DFT results

- Mo(110) (clean surface), bis(ethylbenzene)molybdenum adsorbed on a full inhibitor layer of trimethoxy(propyl)silane (bound by Si(nPr)(OMe)3 → SiC5H13O2* + CH2O* + ½ H2; 2.0 per nm²), less one molecule per cell,, 1.54 nm² cell: r2SCAN+rVV10 shortest C–Mo distance between the molecule and the surface (C in the molecule, Mo in the surface) 2.27 Å, height of the precursor Mo atom above the topmost heavy atom of the undisturbed layer -1.1 Å, net Bader charge of the adsorbed molecule -0.60 e